Simulation summary

| formula | symmetry | system | method | remark | result | experimental value |
|---|---|---|---|---|---|---|
| Li2CuZn2 | R-3m | - | r2SCAN | - | magnetic moment per atom 0.00 μB/atom | - |
| Cd$_{11}$Zn$_4$NbTe$_{16}$ | No. 42 | - | r2SCAN+rVV10 | - | density 5.75 g cm⁻³; decomposition energy (negative if stable) 79 meV atom⁻¹; E$_{coh}$ 2.57 eV per atom | - |
| MgHg$_2$S$_3$ | No. 44 | - | PBE0 | - | theoretical E$_g$ (direct) 2.13 eV; theoretical E$_g$ (with SOC) 2.12 eV; density 5.83 g cm⁻³; decomposition energy (negative if stable) 11 meV atom⁻¹ | - |
| Ag$_8$Pt(BC$_4$N$_4$)$_7$(CN)$_4$ | No. 1 | - | HSE06 | - | theoretical E$_g$ (direct) 0.06 eV | - |
| Bi3GeSe6 | Cmc21 | (131) surface | r2SCAN+rVV10 | - | specific surface energy 0.31 J/m2 | - |
| (010)-oriented BaMg$_{40}$Zn$_7$N$_{32}$ surface | No. 44 | - | r2SCAN | - | specific surface energy 1.10 J/m2 | - |
| Dy$_2$RuSi$_2$ | No. 12 | - | r2SCAN | 4f moments left out; the magnetic order is undecided | maximum on-site magnetic moment 0.07 μB; saturation magnetization 0.03 T; abs(P(E$_F$)) 41 %; energy by which FM order is favored over the best competing order 3 meV per magnetic atom | - |
| (0001)-oriented Mg$_2$IrSi surface | No. 194 | - | r2SCAN | - | specific surface energy 0.89 J/m2 | - |
| Ti$_5$Si$_3$ | No. 140 | - | r2SCAN | - | density 4.43 g cm⁻³; decomposition energy (negative if stable) 27 meV atom⁻¹; E$_{coh}$ 5.45 eV per atom; density of states at the Fermi level 0.58 per eV per atom | Ti5Si3 (P63/mcm): density 4.3 g/cm³ |
| Sr$_2$Ni$_{12}$As$_7$ | No. 174 | - | r2SCAN | - | density 7.87 g cm⁻³; decomposition energy (negative if stable) 62 meV atom⁻¹; E$_{coh}$ 4.22 eV per atom; density of states at the Fermi level 0.71 per eV per atom | - |
| AgZnInSe3 | Cm | - | HSE06 | - | theoretical E$_g$ (direct) 0.92 eV; theoretical E$_g$ (with SOC) 0.90 eV; density 5.49 g cm⁻³; decomposition energy (negative if stable) 19 meV atom⁻¹ | - |
| HfSnO$_4$ | No. 13 | - | r2SCAN, of the electrons alone, at long wavelengths | - | birefringence magnitude 0.057; refr. index 2.057 | - |
| WRh3 | P63/mmc | (0001) surface | RPBE | - | energy of oxygen adsorption with the revised Perdew–Burke–Ernzerhof (RPBE) functional -0.80 eV | - |
| Nd$_2$OsSi$_2$ | No. 12 | - | r2SCAN | - | density 8.22 g cm⁻³; decomposition energy (negative if stable) 0 meV atom⁻¹; density of states at the Fermi level 0.50 per eV per atom | - |
| Mn$_5$Co | No. 65 | - | r2SCAN | - | density 6.80 g cm⁻³; decomposition energy (negative if stable) 52 meV atom⁻¹; E$_{coh}$ 3.54 eV per atom; density of states at the Fermi level 0.66 per eV per atom | - |
| CsSmZnTe$_3$ | No. 63 | - | HSE06 | - | E$_f$ -1.31 eV per atom | - |